| Formula | Space group | Method | Remark | Energy of mixing from Cs2Pb2Cl5Br and Cs2Pb2I5Br in the Amm2 structure [meV/atom] |
|---|---|---|---|---|
| Cs2Pb2I3Cl2Br | Amm2 | r²SCAN | doubtful: the cell and its end members may not have kept one structure | 7.645 |